Calculated properties

According to hybrid DFT (HSE06), the (Ge_Si–O_i) defect complex in α-quartz SiO2 (charge +1, spin 1/2, about C1 symmetry, nucleus: O with 1 O at 1.31 Å and 1 Ge at 1.93 Å, part of the defect and with the most spin) has a principal ¹⁷O hyperfine value (smallest in size) of 40.6 MHz, a principal ¹⁷O hyperfine value (middle in size) of 44.8 MHz, a principal ¹⁷O hyperfine value (largest in size) of -228 MHz and a core-polarization part of the isotropic ¹⁷O hyperfine coupling of 74.6 MHz.
According to hybrid DFT (HSE06), the point defect As_O in baddeleyite-type HfO2 (charge 0, spin 1/2, on the O site with 3 Hf at a mean 2.08 Å, about C1 symmetry, nucleus: O with 3 Hf at 2.07 to 2.21 Å, 2.59 Å from the atom with the most spin) (remark: this charge is never the stable one) has a principal ¹⁷O hyperfine value (smallest in size) of -11.0 MHz, a principal ¹⁷O hyperfine value (middle in size) of -11.1 MHz, a principal ¹⁷O hyperfine value (largest in size) of -32.6 MHz and a core-polarization part of the isotropic ¹⁷O hyperfine coupling of 5.79 MHz.
At the hybrid DFT (HSE06) level, the point defect C_O in m-ZrO2 (charge -1, spin 1/2, on the O site with 4 Zr at a mean 2.21 Å, about C1 symmetry, nucleus: O with 4 Zr at 2.14 to 2.32 Å, 2.69 Å from the atom with the most spin) (remark: this charge is never the stable one) shows a principal ¹⁷O hyperfine value (smallest in size) of -11.6 MHz, a principal ¹⁷O hyperfine value (middle in size) of -11.8 MHz, a principal ¹⁷O hyperfine value (largest in size) of -27.5 MHz and a core-polarization part of the isotropic ¹⁷O hyperfine coupling of 4.00 MHz.